{"formula": "(010) Zr6N5O surface", "sg": "C2/m, #12", "case": "14.5 Å film", "xc": "TM", "workfunction [eV]": 3.61}
{"formula": "Hg3ZnS2Se2", "sg": "Pmm2", "case": "As substituting for Se, 1 in 8", "xc": "r²SCAN", "substitution energy [eV]": 1.47}
{"formula": "TlF", "sg": "Pmmn", "xc": "PBEsol", "remark": "doubtful: it relaxed to a cell whose proportions differ from the given one's by over 8%", "E_form [eV per atom]": -1.68, "experiment": "TlF (Pbcm): formation enthalpy = -325 kJ/mol (298 K)"}
{"formula": "Co3Ir3MoTa", "sg": "Amm2, #38", "xc": "r²SCAN", "remark": "doubtful: the cells may be in different spin or electronic states, so their differences needn't come from the stated change", "volume per atom [Å³ per atom]": 13.2}
{"formula": "Mo5Nb3CN7", "sg": "Pm, #6", "case": "neutral niobium monovacancy (site 1 of 3), 32-atom cell, from the pure elements", "xc": "r²SCAN", "ΔE_f [eV]": 2.04}
{"formula": "TiCr2", "sg": "Fd-3m", "case": "Co substituting for Ti, 1 in 8", "xc": "LDA", "remark": "doubtful: it includes the strain energy of another functional's geometry", "substitution energy [eV]": 1.72}
{"formula": "CuCo4Ta", "sg": "F-43m, #216", "case": "gold substitutional on copper, 1 in 4", "xc": "r²SCAN", "electronic density of states near the Fermi level (within about 0.4 eV) [states/eV per atom]": 0.943, "DOS spin polarization near E_F [%]": -51.81, "total spin magnetic moment of the cell [μB]": 22.77, "largest single-site spin moment (m_max) [μB]": 1.696}
{"formula": "Ti3Ir2Si3", "sg": "Cmcm", "case": "neutral Si vacancy (next to 2 Ir and 7 Ti), 48-atom cell", "xc": "r2SCAN+SOC", "electronic density of states near the Fermi level (within about 0.4 eV) [states/eV per atom]": 0.611}
{"formula": "Cu2CaO4", "sg": "Pmna, #53", "xc": "HSE06", "theoretical largest gap near E_F [eV]": 2.554, "theoretical HOMO-LUMO gap [eV]": 2.554}
{"formula": "SnIn2Mg3O8", "sg": "Cm, #8", "case": "neutral oxygen monovacancy (site 6 of 8), 28-atom cell, from the pure elements", "xc": "HSE06", "remark": "doubtful: it includes the strain energy of another functional's geometry", "ΔE_f [eV]": 3.88}
{"formula": "(10-10) Ni3Mg2P surface", "sg": "P6_3/mmc, #194", "case": "8.5 Å film", "xc": "r²SCAN", "surface energy σ [J m⁻²]": 1.64}
{"formula": "AlGa2Ca5", "sg": "Fmmm, #69", "case": "neutral calcium monovacancy (8-fold site), 32-atom cell", "xc": "PBEsol", "electronic density of states near the Fermi level (within about 0.4 eV) [states/eV per atom]": 0.898}